| compound | space group | case | method | remark | result |
|---|---|---|---|---|---|
| titanium nitride Ti$_2$N | P4$_2$/mnm, tetragonal | C$_\text{i}$, most stable site, C takes a site of N and pushes that atom out, C next to 6 Ti, host N displaced off the lattice sites | DFT-r2SCAN | - | partial charge on carbon from Bader analysis -2.27 e; carbon atomic volume V from Bader partitioning 14.0 Å3 |
| hydrogen-covered AlN(0001) | - | reaction NH3(g) + H* → NH2* + H2(g) (exchange with a surface group; the molecule's H atom bonds to the surface group's H atom, and the rest of the molecule stays on the surface) at a surface Al atom, 75% H coverage of the top-layer atoms, lateral cell area 1.00 nm² | transition-state theory on HSE06-D3(BJ)//r2SCAN+rVV10 | not checked against measurements | common logarithm of the rate constant in s⁻¹ for the adsorbed reactant to cross the barrier at 1100 °C 8.0; common logarithm of the rate constant in s⁻¹ for the adsorbed reactant to cross the barrier at 1350 °C 8.8; common logarithm of the rate constant in s⁻¹ for the adsorbed reactant to cross the barrier at 1600 °C 9.5 |
| Si0.5Ge0.5(100)-(2×1), with one H on each dimer atom | - | reaction Ge-H* + Si2H6 → Ge-SiH2(SiH3)* + H2, 1.22 nm² cell | HSE06-D3(BJ)//r2SCAN+rVV10 | r2SCAN+rVV10 missed its lab check on barriers; one random arrangement of the alloy | reaction barrier from the adsorbed state 1.94 eV; ΔE‡ relative to the separated reactants 1.39 eV |
| clean Si(100)-p(2×2) buckled-dimer surface after addition of 5.1 HF per nm² | - | recoil ejection of F from the surface, fluorine at the very top of the slab, attached through 1 F–Si bond, recoiling perpendicularly outward, 0 K, 1.18 nm² cell | r2SCAN+rVV10 on r2SCAN geometries | the same calculation in r2SCAN missed its lab check on differences between elements' cohesive energies | frozen-geometry removal energy E$_{rem}$ of neutral F 6.27 eV |
| amorphous In-Ga-Zn oxide (In:Ga:Zn = 1:2:1) | - | O atom (of a hydroxyl; neighbours Zn at 2.03 Å (which has 4 O), In at 2.14 Å (6 O), In at 2.44 Å (6 O); H at 0.973 Å; 0.97 Å from the defect) at interstitial H (charge +1; as a hydroxyl; nearest metals Zn at 2.4 Å, In at 2.6 Å, In at 2.6 Å, Ga at 2.9 Å and Ga at 3.0 Å), 1 eV broadening, energy scale calibrated to ZnO's measured peak | r2SCAN with half a core hole | not checked against measurements; a learned potential made the glass | cross section at the 1st of 3 maxima in the O K-edge NEXAFS spectrum 1.11 Mb; σ$_{peak}$ (O K-edge, 2nd of 3 peaks) 1.02 Mb; O K-edge NEXAFS cross section at the 3rd of 3 maxima 0.94 Mb |
| elementary step cyclo[CH$_2$CH$_2$CH$_2$CH$_2$CH$_2$CH$_2$CH$_2$CH]* → cyclo[CH$_2$CH$_2$CH$_2$CH$_2$CH$_2$CH$_2$CHCH]* + H* on the Al/Ir-terminated IrAl(110) surface | - | - | rev-vdW-DF2 | this method missed its lab check | reaction barrier measured from the adsorbed reactant 0.55 eV |
| wurtzite-phase AlN in which phosphorus occupies 2.08% of the anion positions | - | monodomain state, Al$_{48}$PN$_{47}$ cell at its equilibrium lattice parameters | DFT-HSE06 | not checked against measurements | 33 component of the piezoelectric stress tensor e 1.52 C/m²; 31 component of the piezoelectric stress tensor e -0.58 C/m²; 15 component of the piezoelectric stress tensor e -0.31 C/m²; substrate-clamped piezoelectric coefficient (e$_{31}$,f) -1.02 C/m² |
| gaseous SiH(OH) | - | name: hydrido(hydroxo)silicon | binary-encounter-Bethe (BEB) theory on Hartree-Fock orbitals with an ωB97M-V threshold | not checked against measurements | total cross section for ionization by electron impact at 70 eV 5.57 Å²; total cross section for ionization by electron impact at 100 eV 5.32 Å²; total cross section for ionization by electron impact at 200 eV 4.14 Å²; total cross section for ionization by electron impact at 500 eV 2.40 Å²; total cross section for ionization by electron impact at 1000 eV 1.45 Å² |
| Σ27 (552)[1-10] symmetric tilt grain boundary in bcc W | - | - | PBEsol + Landauer transport | the same calculation in r2SCAN missed its lab check | specific resistance 1.57 fΩ m²; electron reflection coefficient R (mean) 58.9 %; Landauer conductance per unit cross-sectional area 0.3745 ×10¹⁵ S/m² |
| bare (111)-oriented copper surface | - | ordered monolayer of the sulfonic acid C4H10O3S (R-SO3H → RSO3* + ½ H2, R = butyl) | optB88-vdW on rev-vdW-DF2 geometries | this kind of calculation missed its lab check | energetically most favorable coverage on a per-molecule basis (out of 3.64, 4.55 and 5.21) 4.55 molecules/nm² |
| a-In–Ga–Zn–O with cation ratio In:Ga:Zn = 4:1:1 | - | O atom (bonded to 2 In and 2 Ga at 1.95 to 2.28 Å), non-defective cell, melt-quench realization 1 | r2SCAN with semicore states | such values missed their lab check; a learned potential made the glass | ¹⁷O quadrupolar coupling constant C_Q 1.96 MHz |
| gas-phase reaction Pd(allyl)(hfac) → Pd(allyl) + hfac | - | hfac: hexafluoroacetylacetonato | a collision-limit estimate on r2SCAN-D4//PBE0-D3(BJ) | not checked against measurements | log10 of an upper bound on the high-pressure rate constant in s⁻¹ at 200 °C -26.4; log10 of an upper bound on the high-pressure rate constant in s⁻¹ at 300 °C -18.0; log10 of an upper bound on the high-pressure rate constant in s⁻¹ at 400 °C -12.1 |
| 2H-WS$_2$ | - | H$_\text{S}$ | DD-RSH-CAM | - | shortest H–W bond length, q = +1 2.06 Å; off-center displacement of H (charge state +1) 0.53 Å; shortest H–W bond length, q = 0 2.03 Å; off-center displacement of H (charge state 0) 0.58 Å; shortest H–W bond length, q = -1 1.95 Å; off-center displacement of H (charge state -1) 0.63 Å |
| polar o-Hf$_{0.5}$Zr$_{0.5}$O$_2$ co-doped on the cation sublattice with Lu (12.5%) and Ta (12.5%) | - | cell and ions relaxed to zero stress, single Hf$_{12}$Zr$_{12}$Lu$_4$Ta$_4$O$_{64}$ SQS cell, single-domain state, 1 along the long axis, 3 along P measured from the fluorite phase | DFT-r2SCAN | not checked against measurements | 33 component of the piezoelectric stress tensor e -1.43 C/m²; 31 component of the piezoelectric stress tensor e -2.21 C/m²; 32 component of the piezoelectric stress tensor e -1.68 C/m²; 15 component of the piezoelectric stress tensor e -0.36 C/m²; 24 component of the piezoelectric stress tensor e 0.69 C/m² |
| tetragonal (P42/nmc) HfO2 with Nd on 6.25% of the cation sites and compensating vacancies on 1.56% of the O sites | - | clamped to the polar phase's (111) plane at 0% biaxial strain, in its own lowest orientation, one quasi-random Hf30Nd2O63 cell | r2SCAN+rVV10 | the tetragonal cell is distorted, and is tetragonal only on average | mean BEC of Nd 4.12 e; mean BEC of Hf 5.21 e; mean BEC of O -2.61 e |
| bilayer of WSSe (Se-W-S from the bottom) on MoSSe (S-Mo-Se from the bottom) in AbA CaC stacking | - | stacking written from the bottom layer up, anion sites capitalized, lattice mismatch fully accommodated by strain | rev-vdW-DF2 | not checked against measurements | calculated band gap E$_g$ 1.34 eV |
| Pd2As | Cmc21 | r2SCAN structure, axes a < c < b | DFT-PBEsol | - | ρ₀λ product along a (constant mean free path approximation) 25.0 ×10⁻¹⁶ Ω m²; b-axis ρ₀λ figure of merit in the constant-mean-free-path approximation 25.1 ×10⁻¹⁶ Ω m²; c-axis ρ₀λ figure of merit in the constant-mean-free-path approximation 25.5 ×10⁻¹⁶ Ω m²; ρ$_{0λ}$ from the directionally averaged conductivity in the constant-mean-free-path approximation 25.2 ×10⁻¹⁶ Ω m² |
| Ta(NtBu)(NEt2)3 adsorbed on bare Co(0001) | - | intact molecule, surface coverage 0.68 nm^-2 | r2SCAN+rVV10 | partly dissociated, with a bond stretched by over 18% | q$_{ads}$ (Bader, net) -0.11 e; adsorbate-induced work function change -1.48 eV; adsorbate spin magnetic moment from Hirshfeld partitioning (absolute value) 0.17 Bohr magnetons |
| reaction COH* → OH* + C* on Sc/Si-terminated ScSi(010) (axes c < a < b) | - | - | harmonic transition-state theory on optB88-vdW//rev-vdW-DF2 | the same calculation in rev-vdW-DF2 missed its lab check on barriers; the program warned about an electronic state; no saddle, as the path falls straight to the products | log10 of the rate constant of the forward reaction in s⁻¹ at 200 °C 12.3; log10 of the rate constant of the forward reaction in s⁻¹ at 300 °C 12.3; log10 of the rate constant of the forward reaction in s⁻¹ at 400 °C 12.4 |
| the gas-phase dissociation TiCpCl2 → TiCl2 + Cp | - | - | B2GP-PLYP-D3(BJ)//ωB97X-D3(BJ) | not checked against measurements | energy required to break the bond at T = 0 K 4.14 eV |
| sinoite (Si$_2$N$_2$O) | - | V$_\text{N}$-O$_\text{N}$ pair, charge +1, spin 1/2, about C1 symmetry, nucleus: Si with 1 O at 1.62 Å and 2 N at 1.71 to 1.73 Å, 3.31 Å from the atom with the most spin | r2SCAN on HSE06 geometries | this charge is never the stable one; the isotropic part lacks core polarization | Si-29 contact hyperfine constant -247 MHz; A$_{dip}$(²⁹Si) (A∥ = A$_{iso}$ + 2A_dip) -18.2 MHz |
| the aqueous conversion of [Ta(C4H4O6)(OH)3(H2O)] (distorted octahedral, singlet, ligand bound by 1 alcohol O and 1 carboxyl O, protonated at alcohol O and carboxyl O) to [Ta(C4H3O6)(OH)2(H2O)] (octahedral, singlet, ligand bound by 1 alcohol O and 2 carboxyl O, protonated at alcohol O) | - | balanced by liquid water; ligand, in any protonation state: L-tartrate | ωB97M-V/SMD//B3LYP-D4 with no outer waters | not checked against measurements | standard Gibbs free energy change at 25 °C 34.5 kJ mol⁻¹ |
| a-In–Ga–Zn–O with cation ratio In:Ga:Zn = 2:1:2 | - | O atom (bonded to 1 In, 1 Ga and 2 Zn; 2.72 Å from the defect) at an O vacancy holding one H (charge -1; as H on metal; the missing O was bonded to 1 In, 1 Ga and 1 Zn; nearest metals Ga at 1.8 Å, Zn at 2.0 Å, In at 2.5 Å, Zn at 3.0 Å and Zn at 3.3 Å) | DFT-r2SCAN | not checked against measurements; a learned potential made the glass; it may ionize in a larger cell; metals trap two of the electrons, and in HSE06 such forms are almost never as stable as charge +1; includes a lasting rearrangement of the glass; without the cell's charged background, about 0.2 eV higher per unit of positive charge; with the core hole its sign may differ | initial-state O 1s core-level shift (CLS) from the mean O binding energy in the defect-free film 0.34 eV; initial-state oxygen 1s core-electron binding energy minus that of the same atom without the defect 0.00 eV |
| AlCl3 on the bare ZrN(100) surface | - | coverage 0.73 per nm², intact | r2SCAN+rVV10 | this method missed its lab check; counts from the monomer, though the vapour can be largely dimers | E$_{slab}$+ads − E$_{slab}$ − E$_{ads}$,free -3.65 eV |